DFT results

B3LYP-D4/C-PCM with no outer waters run on [Ca(C6H4O2)(OH)(H2O)5]- (solvent: water), distorted dodecahedral, singlet, ligand bound by 2 phenolic O; ligand, in any protonation state: catecholate finished: highest harmonic frequency = 3825 1/cm
rev-vdW-DF2 run on otherwise H-covered Si(111), band of the antisymmetric Si-H stretch of SiH3 bonded to Si (4 modes per cell) at the reacting site after the step Si2H6(g) → SiH3* + SiH3* (at two neighbouring top atoms (bare Si and bare Si)), 1.2 nm² cell (remark: the product may have lower forms) finished: mean length of the bonds involved in the stretch = 1.497 Å